First-principles data

Q: What does r2SCAN give for CaTe [P63/mmc]?
A: The D_calc is 4.26 g/cm^3, the energy relative to competing phases is 20 meV atom⁻¹ and the E_coh is 4.08 eV/atom.
In experiments on CaTe (B1, Fm-3m), the density is 4.33 g/cm³. In experiments on CaTe (Fm-3m), the cohesive energy is 662 kJ/mol (heats of formation).

Q: What does vdW-DF3-opt2 give for tin(II) selenide [P-3m1, trigonal]?
A: The D_calc is 5.47 g/cm^3, the energy relative to competing phases is 121 meV atom⁻¹ and the Fermi-level density of states is 0.12 per eV per atom.
As measured, SnSe (orthorhombic, Pnma) has a density of 6.179 g/cm³ (300 K).

Q: What does r2SCAN give for Sr2CoTeSe5 [Pnma, orthorhombic]?
A: The D_calc is 5.15 g/cm^3, the energy relative to competing phases is 82 meV atom⁻¹ and the E_coh is 3.67 eV/atom.

Task: estimate the r2SCAN result for intermetallic Mn2Cu3Ga [P-3m1, trigonal].
Answer: D_calc 7.85 g/cm^3, energy relative to competing phases 82 meV atom⁻¹, E_coh 3.59 eV/atom and Fermi-level density of states 0.41 per eV per atom

Q: What does r2SCAN give for the lithium ruthenium oxide LiRuO3 [R-3, rhombohedral]?
A: The D_calc is 4.91 g/cm^3, the energy relative to competing phases is 26 meV atom⁻¹ and the E_coh is 4.73 eV/atom.

Task: estimate the r2SCAN result for Cu6In9W5O20 [P-1] (no spin).
Answer: D_calc 8.18 g/cm^3, E_coh 5.04 eV/atom and Fermi-level density of states 0.07 per eV per atom

Task: estimate the r2SCAN result for intermetallic BaTa3Zn5 [P-3m1, trigonal].
Answer: D_calc 8.95 g/cm^3, energy relative to competing phases 41 meV atom⁻¹, E_coh 3.83 eV/atom and Fermi-level density of states 0.57 per eV per atom

Q: What does r2SCAN+rVV10 give for LiMnAs [P4/nmm]?
A: The D_calc is 4.23 g/cm^3 and the E_coh is 3.41 eV/atom.
When it is measured, the density is 4.02 g/cm³ (LiMnP type, measured density).